MACE-MPA-0 (machine-learned potential) gives InAu2Sb (space group P-6m2) (remark: without LO-TO splitting) a highest zone-center phonon of 146 cm⁻¹. r2SCAN+D3(BJ) gives vanadium at the Al position in RuAl2 (space group I4/mmm) (1 out of 18) (remark: doubtful: the moment doesn't fit the electron count, so bands are partly filled on this k-mesh) a net spin moment of the cell of 2.349 μB and a largest spin moment on one atom of 1.766 μB. TASK predicts that Ba8AuAg3 (space group R-3m) has a density of states within about 0.4 eV of the Fermi level of 0.938 states/eV per atom. HSE06 predicts that Sr2PdCu3Sn4 (space group P-4m2) has a density of states within about 0.4 eV of the Fermi level of 0.368 states/eV per atom. r2SCAN gives V4O9Br (space group Cm) (middle dopant–dopant configuration) a net spin moment of the cell of 2 μB and a largest spin moment on one atom of 0.567 μB. LDA predicts that neutral v_K in KLaSiSe4 (space group P2_1) (vs. pure elements, 28 atoms/cell) (remark: doubtful: it includes the strain energy of another functional's geometry) has a formation energy of 3.7 eV. PBEsol gives the (001) surface of epsilon-Ti2N (space group P42/mnm) (6.0 Å film) a surface energy of 3.0 J/m². MACE-MPA-0 (machine-learned potential) gives a neutral Sc vacancy in ScTi2Ru3 (space group P4/mmm) (54-atom cell, from the pure elements) a formation energy of 3.7 eV.